crystal, system, method, remark, adsorbed-product state energy with respect to the isolated reactants [eV]
amorphous HfO2 with 6.7 OH per nm², "reaction [C6H5O3P]H* + Hf(NMe2)4 → [C6H5O3P]Hf(NMe2)3* + HNMe2 (Hf(NMe2)4 = tetrakis(dimethylamido)hafnium) at a full inhibitor layer of phenylphosphonic acid (bound by PhPO3H2 + OH* → PC6H5O3* + H* + H2O; 3.3 per nm²), 1.19 nm² cell", HSE06-D3(BJ)//r²SCAN+rVV10, not checked against measurements; one patch of a glass that a learned potential made, -0.68